Computed values

compound & method & stretched C-H bond length in the TS geometry (bond breaking) [Å] & TS imaginary mode frequency with a frozen slab (absolute value) [cm⁻¹] & Q_ads^TS (Bader, net) [e] & ZPE difference between transition state and initial state [eV] \\
\hline
CH3C(C)C(CH)CH3(a) → CH3C(C)C(C)CH3(a) + H(a) on the Ru(10-11) facet & rev-vdW-DF2 & 1.64 & 819 & -1.00 & -0.12 \\